Simulation summary

When hafnium germanate (HfGeO4) (Cmmm, no. 65) (biaxial ε∥ = -3.6%, (100) plane) is calculated with HSE06, the longest distance from O to its first shell of neighbours is 2.026 Å and the strain normal to the (100) plane is 1.859 %.

When y-YPS (biaxial ε∥ = -0.5%, (010) plane) is calculated with r2SCAN, the longest distance from O to its first shell of neighbours is 1.677 Å and the strain normal to the (010) plane is 0.408 %.

When C4H5IN2O (P-1, no. 2) is calculated with HSE06+D3, the longest distance from O to its first shell of neighbours is 1.399 Å.

We ran r2SCAN on La1 O8 Ru1 Sr3 Zn1 (Amm2, no. 38) (biaxial ε∥ = +0.8%, (100) plane) and found that its longest distance from O to its first shell of neighbours is 2.393 Å and its strain normal to the (100) plane is -0.697 %.

When N-diniobium pentoxide (biaxial ε∥ = -2.4%, (001) plane) is calculated with HSE06, the longest distance from O to its first shell of neighbours is 1.975 Å and the strain normal to the (001) plane is 1.035 %.

We ran r2SCAN on Mg1 O8 Zn7 (Cm, no. 8) (biaxial ε∥ = +0.8%, (100) plane) and found that its longest distance from O to its first shell of neighbours is 1.993 Å and its strain normal to the (100) plane is -0.957 %.

We ran r2SCAN on C2 Cu1 K2 O6 (Fdd2, no. 43) and found that its longest distance from O to its first shell of neighbours is 1.308 Å.

When C14H14N4O6 (P-1, no. 2) ([010] axis strained uniaxially by +2.4%) is calculated with HSE06+D3, the longest distance from O to its first shell of neighbours is 1.268 Å and the mean transverse strain is -0.951 %.

When La2 Mn2 O5 (Pbam, no. 55) is calculated with r2SCAN, the longest distance from O to its first shell of neighbours is 2.004 Å.

When Ba3 O9 Ti2 Zr1 (Pmm2, no. 25) (biaxial ε∥ = +1%, (010) plane) is calculated with r2SCAN, the longest distance from O to its first shell of neighbours is 2.126 Å and the strain normal to the (010) plane is -0.627 %.

We ran r2SCAN+D3(BJ) on C6H14N4O4Te2 (P-1) and found that its longest distance from O to its first shell of neighbours is 1.446 Å.

We ran r2SCAN on F1 Lu1 O3 Se1 (P-1, no. 2) (biaxial ε∥ = -1.5%, (001) plane) and found that its longest distance from O to its first shell of neighbours is 1.733 Å and its strain normal to the (001) plane is -0.364 %.

We ran r2SCAN+rVV10 on FeC4O4 (Ibam) and found that its longest distance from O to its first shell of neighbours is 1.152 Å.

We ran r2SCAN+D3(BJ) on C6H11NO2 (P-1) and found that its longest distance from O to its first shell of neighbours is 1.265 Å.

We ran HSE06+D3 on CHN5O3 (Cc) (-1.6% uniaxial strain along [001]) and found that its longest distance from O to its first shell of neighbours is 1.218 Å.